At the HISS + transition-state theory with r2SCAN prefactors level, the H₂ interstitial in amorphous Ga-Zn oxide with a cation ratio of Ga:Zn = 2:1 (averaged over sites lining the voids) (remark: a learned potential made the glass; not checked against measurements) shows a log10 of the lowest-barrier reaction rate (per second) from H₂ to metal-bound H and hydroxyl at 100 °C in charge state 0 of 0.4.
According to HSE06 (relaxed in HSE06) + transition-state theory with r2SCAN prefactors, substitutional F at the O site in a-InGaZnO with In:Ga:Zn = 3:2:1 (site-averaged) (remark: a learned potential made the glass; not checked against measurements; a lower hop is often missed; one hop doesn't show how mobile it is) has a log10 of the lowest-barrier hop rate per second, charge +1, F moving to another site, at 100 °C of -7.2, a log10 of the lowest-barrier hop rate per second, charge +1, F moving to another site, at 250 °C of -1.4 and a log10 of the lowest-barrier hop rate per second, charge +1, F moving to another site, at 400 °C of 1.8.
According to DD-PBE0 + transition-state theory with r2SCAN prefactors, V_O in amorphous Sn-Zn-O (Sn:Zn = 1:2 at. ratio) (site-averaged) (remark: a learned potential made the glass; not checked against measurements; in r2SCAN it would probably ionise first at most sites; a larger cell would probably lower r2SCAN's barrier at most sites) has an order of magnitude (log10) of the per-second rate of the vacancy's lowest-barrier move at 100 °C, charge state 0 of -5.7, an order of magnitude (log10) of the per-second rate of the vacancy's lowest-barrier move at 250 °C, charge state 0 of -0.1 and an order of magnitude (log10) of the per-second rate of the vacancy's lowest-barrier move at 400 °C, charge state 0 of 3.0.
According to r2SCAN + transition-state theory, H_O (one H on an O site) in amorphous In-Ga-Zn oxide with In:Ga:Zn = 2:1:1 (site-averaged) (remark: a learned potential made the glass; not checked against measurements) has a log10 k_hop(100 °C) in s⁻¹, minimum-Ea H migration between metal cations, defect charge +1 of -9.1, a log10 k_hop(250 °C) in s⁻¹, minimum-Ea H migration between metal cations, defect charge +1 of -2.7 and a log10 k_hop(400 °C) in s⁻¹, minimum-Ea H migration between metal cations, defect charge +1 of 0.9.
At the r2SCAN + transition-state theory level, an O vacancy holding two H in amorphous InGaZnO4 (cooled at 3 K/ps) (mean over sites) (remark: a learned potential made the glass; not checked against measurements; in r2SCAN it would probably ionise first at some sites) shows a log10 k_hop(100 °C) in s⁻¹, minimum-Ea H migration between metal cations, defect charge 0 of 4.6.
According to HISS + transition-state theory with r2SCAN prefactors, H_O in a-InSiO (In:Si = 14:1) (site-averaged) (remark: a learned potential made the glass; not checked against measurements; in r2SCAN it would probably ionise first at some sites) has a log10 k_hop(100 °C) in s⁻¹, minimum-Ea H migration between metal cations, defect charge +1 of -7.6, a log10 k_hop(250 °C) in s⁻¹, minimum-Ea H migration between metal cations, defect charge +1 of -1.7 and a log10 k_hop(400 °C) in s⁻¹, minimum-Ea H migration between metal cations, defect charge +1 of 1.5.